crystal & symmetry & case & method & result \\
\hline
indium sulphide & P-3m1, No. 164 & - & DFT (r2SCAN) & energy separation between the highest and second-highest valence bands at the VBM k-point 0.48 eV; minimum CB to CB+1 separation ΔE_min around the CBM 0.74 eV; minimum energy spacing between the highest and second-highest valence bands near the band edge 0.00 eV; average in-plane hole effective mass (r2SCAN) 2.41 mₑ \\
KCu₄As₂ & R-3m, No. 166 & - & DFT-PBEsol & D_calc 6.02 g/cm3; density of states at the Fermi level 0.29 per eV per atom \\
CsAgCl₃ & I4/mmm, No. 139 & - & vdW-DF3-opt2 & formation energy -1.3 eV atom⁻¹ \\
BaPd2P2 & P4/mmm & wavelength: 633, thickness: 10 & PBEsol, from the optical spectrum & plasma frequency ω_p of the free electrons 4.26 eV \\